r²SCAN run on Ti2Co2Pd in P4/mbm finished: interband ε2 (0.5 eV) = 90, interband ε2 (0.75 eV) = 55, interband ε2 (1 eV) = 45, interband ε2 (1.25 eV) = 36, interband ε2 (1.5 eV) = 30, interband ε2 (2 eV) = 25
r²SCAN run on Ca5ZnIn4 in P4/mmm finished: interband ε2 (3 eV) = 7.5, interband ε2 (5 eV) = 4.6
r²SCAN+rVV10 run on La3Pt2 in R-3m finished: interband ε2 (0.5 eV) = 47, interband ε2 (0.75 eV) = 47, interband ε2 (1 eV) = 41, interband ε2 (1.25 eV) = 34, interband ε2 (1.5 eV) = 27, interband ε2 (2 eV) = 13
r²SCAN run on La2Cu3ZnAl4 in P-4m2 finished: interband ε2 (0.5 eV) = 67, interband ε2 (0.75 eV) = 39, interband ε2 (1 eV) = 29, interband ε2 (1.25 eV) = 20, interband ε2 (1.5 eV) = 16, interband ε2 (2 eV) = 15
r²SCAN run on Mg3NiIn in C2/m finished: interband ε2 (3 eV) = 9.5, interband ε2 (5 eV) = 2.4
r²SCAN run on Zr3CoAl3Sn2 in P-62m finished: interband ε2 (0.5 eV) = 51, interband ε2 (0.75 eV) = 26, interband ε2 (1 eV) = 20, interband ε2 (1.25 eV) = 20, interband ε2 (1.5 eV) = 29, interband ε2 (2 eV) = 21
r²SCAN run on La2CoInGa in P4/mmm finished: interband ε2 (3 eV) = 10, interband ε2 (5 eV) = 7.9
r²SCAN run on Sr2MgAg3As4 in P-4m2 finished: interband ε2 (3 eV) = 11, interband ε2 (5 eV) = 7.6
r²SCAN run on CaCo4Si6 in I-42m finished: interband ε2 (3 eV) = 20, interband ε2 (5 eV) = 12
r²SCAN+rVV10 run on Zr4SnTe5 in C2/m finished: interband ε2 (3 eV) = 9.2, interband ε2 (5 eV) = 8.6
r²SCAN run on ZrMn3Rh4 in Im-3m finished: interband ε2 (3 eV) = 15, interband ε2 (5 eV) = 12
r²SCAN run on CaY3Au4 in R-3m finished: interband ε2 (0.5 eV) = 86, interband ε2 (0.75 eV) = 41, interband ε2 (1 eV) = 17, interband ε2 (1.25 eV) = 9.1, interband ε2 (1.5 eV) = 5.9, interband ε2 (2 eV) = 4.5